First-principles data

[r²SCAN+rVV10, from the Fermi surface] AuGe2SbTe4 (Cmmm): average unscreened plasma frequency = 3.86 eV
[HSE06 hybrid DFT] TaCN3 (R-3c): electronic contribution to the dielectric constant = 9.55, frequency of the lowest Γ-point optical mode = -171 1/cm, highest zone-centre phonon wavenumber with the longitudinal-optical (LO) correction = 1408 1/cm